Calculated properties

compound, symmetry, case, theory, remark, result
H3PO4-mediated Si–O bond scission in the SiO2 model cluster Si(OH)F2-OSiH3 in water, -, "no added explicit waters, c(etchant) = 1 mol dm⁻³, via an associative pathway", DLPNO-CCSD(T)/CBS//B3LYP-D4 plus ωB97M-V/SMD solvation, this method missed its lab check, "Gibbs energy barrier at 25 °C (largest rise from the reactants or any minimum reached first) 62.8 kJ/mol; log10 of the Eyring rate per bond in s⁻¹ (25 °C, 1 mol/L of etchant) 1.8"
amorphous oxide with a metal composition of In:Ga:Zn = 5:1:3, -, "Zn atom (bonded to 4 O; 3.67 Å from the defect) at an O vacancy holding two H (charge +2; as one H on metal and a hydroxyl; the missing O was bonded to 2 In, 1 Ga and 1 Zn; nearest metals In at 2.2 Å, Zn at 2.2 Å, In at 2.3 Å, Ga at 2.3 Å and In at 3.4 Å)", r2SCAN meta-GGA, such values missed their lab check; a learned potential made the glass, quadrupole coupling C_Q of ⁶⁷Zn -28.0 MHz; field-gradient asymmetry η 0.45
IrAl, Pm-3m, "Ar migration by the interstitial mechanism, at the highest saddle for diffusion in three dimensions, Ar next to 4 Al and 2 Ir", r2SCAN meta-GGA, "the real crystal is probably full of vacancies, unlike this ideal one", shortest Ar-Al distance 2.14 Å; shortest Ar-Ir distance 2.17 Å; distance of Ar from the nearest ideal Ir site 1.57 Å; length of Ar's hop 1.05 Å
"(0001) face of wurtzite-structure ZnO after hydroxylation, carrying 5.6 OH bridges per nm²", -, "Cl atom (in Cl2HSi; bonded to Si; Cl-Si 2.11 Å) of reacted SiHCl3 (split into Cl2HSi (on O) and Cl (on Zn)), surface coverage 0.92 nm⁻²", r²SCAN ΔSCF on r²SCAN+rVV10 geometries, not checked against measurements; the slab has an unscreened polarization field; other products may be lower, core-level Cl 2p3/2 binding-energy shift (relative to Cl bonded to Si in gaseous SiHCl3) -3.25 eV; initial-state part of the Cl 2p3/2 shift (relative to Cl bonded to Si in gaseous SiHCl3) -1.76 eV; final-state (screening) part of the Cl 2p3/2 shift (relative to Cl bonded to Si in gaseous SiHCl3) -1.49 eV
Si at the Σ13 (431) symmetric tilt grain boundary about [-111] in fcc Cu, -, solute coverage of one atom per 0.98 nm², DFT (PBEsol), only its sign in r2SCAN was checked against measurements, Rice-Wang change in the work of separation per solute atom (negative if embrittling) (solute left where the cleavage finds it) -0.05 eV
a bilayer of ZrSSe (S-Zr-Se from the bottom) on ZrSSe (Se-Zr-S from the bottom) sliding from AcB CbA to AcB AcB stacking, -, "sites lettered from the bottom, anions in capitals", rev-vdW-DF2, not checked against measurements; sensitive to the choice of valence shells, interlayer binding energy (in AcB AcB stacking) 18.98 meV/Å²; sliding barrier (out of AcB AcB stacking) 30.64 meV per unit cell; sliding barrier per area (out of AcB AcB stacking) 2.567 meV/Å²; sliding barrier (out of AcB CbA stacking) 2.40 meV per unit cell; peak interlayer shear stress (out of AcB AcB stacking) 453 MPa
Zn-Ge co-doped wurtzite AlN with 16.7% Zn and 16.7% Ge on the cation sites, -, "zero stress, single Al32Zn8Ge8N48 SQS, homogeneous polarization switching via the nonpolar h-BN-like phase", r2SCAN meta-GGA, the same calculation in r2SCAN+rVV10 missed its lab check; real films switch at far lower fields, intrinsic coercive field from the path's steepest slope (forward) 40.6 MV/cm; intrinsic coercive field from the path's steepest slope (backward) 39.2 MV/cm
α-cristobalite SiO2(101) with 4.9 single silanols per nm², -, "reaction O-VOCl2* + H2O + H2O → O-VOCl(OH)* + HCl + H2O (co-reactant's ligand exchange; following O-H* + VOCl3 → O-VOCl2* + HCl; the grafted V is bonded to one O of the surface), 1.63 nm² cell", r²SCAN+rVV10, -, zero-point correction to the activation barrier (from the adsorbed state) -0.13 eV; zero-point correction to the transition-state energy (relative to the separated reactants) 0.10 eV; zero-point correction to the co-adsorption energy of both molecules before reaction 0.23 eV; zero-point correction to the reaction energy (from the separated reactants to the separated products) -0.05 eV
h-boron nitride, P6_3/mmc, "vacancy–C defect pair (V_B–C_B), at the measured lattice, charge 0, spin 1, about Cs symmetry, nucleus: N with 2 B at 1.40 Å, with the most spin", PBEsol on HSE06 geometries, not fully relaxed, isotropic ¹⁴N hyperfine coupling a 36.3 MHz; axial ¹⁴N hyperfine coupling b (A∥ = a + 2b) 17.5 MHz; quadrupole coupling eQVzz/h of ¹⁴N 3.26 MHz; net spin on the atom (in its Voronoi cell) 0.719 electrons
SiH3Cl adsorbed on Si-terminated MnP-type RhSi(011) (axes b < a < c) precovered with 8.8 Cl per nm², -, 1.58 nm² cell, RPBE//rev-vdW-DF2, the same calculation in rev-vdW-DF2 missed its lab check on clean surfaces; an adsorbed state may be short-lived; it binds differently on the clean surface, change in adsorption energy from the clean surface (positive if weaker) 0.18 eV
diamond cubic Si, Fd-3m, "Cd on Si's site, net spin 3 μB at charge +1 and 2 μB at charge 0", HISS, the spin is unsure, mass-weighted displacement ΔQ between the charge states (+1/0) 1.54 amu^½ Å; largest displacement of an atom between the charge states (+1/0) 0.10 Å
α-aluminum oxide, R-3c, "Sc on the Al site, defect charge -1, spin moment 1 μ_B, scattering by free carriers excluded, direction-averaged", HSE06 (partly with r²SCAN force constants) + T-matrix and Boltzmann transport, the same calculation in r2SCAN missed its lab check on dopants that give free carriers; the defect's scattering is probably a little low; leaves out scattering by the defect's spin or reorientation, lattice thermal conductivity at 300 K (1e17 defects/cm³) 37.3 W/(m K); lattice thermal conductivity at 300 K (1e18 defects/cm³) 37.2 W/(m K); lattice thermal conductivity at 300 K (1e19 defects/cm³) 36.0 W/(m K); lattice thermal conductivity at 300 K (1e20 defects/cm³) 29.2 W/(m K); lattice thermal conductivity at 300 K (1e21 defects/cm³) 15.6 W/(m K)